First-principles data

We ran MACE-MPA-0 (machine-learned potential) on Rh4Ru2Sc3Zr3 (I4/mmm) and found that its bulk elastic modulus is 153 GPa.
We ran PBEsol on AlAu2Zn (P4/mmm) and found that its bulk elastic modulus is 140 GPa.
When HfAuAl (F-43m) is calculated with PBEsol, the bulk elastic modulus is 136 GPa.
We ran PBEsol on Al3Bi2SbO6 (C2/m) and found that its bulk elastic modulus is 148 GPa.